| formula | space group | functional | spin magnetisation [T] | expt. |
|---|---|---|---|---|
| Fe3PdAs4 | No. 6 | r2SCAN with spin–orbit coupling | 0.19 | - |
| Fe3NiSi | P213 | r2SCAN with spin–orbit coupling | 1.74 | - |
| Mn3Cr3S8 | No. 166 | r2SCAN with spin–orbit coupling | 0.58 | - |
| ZrTiTa2 | F-43m | r2SCAN with spin–orbit coupling | 0.23 | - |
| W2Fe21B6 | Fm-3m | r2SCAN with spin–orbit coupling | 1.78 | - |
| V2CrCo3Ga2 | Pn-3m | r2SCAN with spin–orbit coupling | 0.12 | - |
| Mo2Fe21B6 | No. 225 | r2SCAN with spin–orbit coupling | 1.79 | - |
| ZrMn3Rh4 | No. 229 | r2SCAN with spin–orbit coupling | 1.32 | - |
| Zn3MnO4 | No. 31 | r2SCAN with spin–orbit coupling | 0.60 | - |
| Co2TaIn | Fm-3m | r2SCAN with spin–orbit coupling | 0.41 | - |
| L12 Pd3Pt | Pm-3m | r2SCAN with spin–orbit coupling | 0.33 | - |
| NbCo4Ir | F-43m | r2SCAN with spin–orbit coupling | 1.18 | - |
| Fe2Co3Ni4 | No. 12 | r2SCAN with spin–orbit coupling | 1.65 | - |
| Rb2MoF6 | No. 164 | r2SCAN with spin–orbit coupling | 0.16 | - |
| LiPd7 | No. 225 | r2SCAN with spin–orbit coupling | 0.24 | - |
| Mn2Ni9Ge | P4/mmm | r2SCAN with spin–orbit coupling | 1.05 | - |
| Mn6Ni16As7 | No. 225 | r2SCAN with spin–orbit coupling | 0.84 | - |
| HfMoO4 | No. 141 | r2SCAN with spin–orbit coupling | 0.37 | - |
| Ti2TaMo | No. 216 | r2SCAN with spin–orbit coupling | 0.38 | - |
| CaCo5Ge3 | No. 63 | r2SCAN with spin–orbit coupling | 0.51 | - |
| Ni21B6Sb2 | No. 225 | r2SCAN with spin–orbit coupling | 0.07 | - |
| Sc3Fe2Zn | No. 123 | r2SCAN with spin–orbit coupling | 0.33 | - |
| ScTiCoNi | No. 216 | r2SCAN with spin–orbit coupling | 0.35 | - |
| NiMn2Se4 | No. 227 | r2SCAN with spin–orbit coupling | 0.50 | - |
| Y2Co3Ge | No. 194 | r2SCAN with spin–orbit coupling | 0.42 | - |
| paramontroseite VO2 | - | r2SCAN with spin–orbit coupling | 0.36 | - |
| Co | Fm-3m | r2SCAN with spin–orbit coupling | 1.99 | saturation magnetisation = 1.759 T (γ) |
| YZrFe6B4 | No. 47 | r2SCAN with spin–orbit coupling | 0.82 | - |
| Mn14FeCo | P4/mmm | r2SCAN with spin–orbit coupling | 0.52 | - |
| TaCoNiZn | No. 216 | r2SCAN with spin–orbit coupling | 0.44 | - |
| 1T-Gd2CBr2 | - | r2SCAN with spin–orbit coupling | 1.34 | - |
| AlV2Te4 | No. 227 | r2SCAN with spin–orbit coupling | 0.31 | - |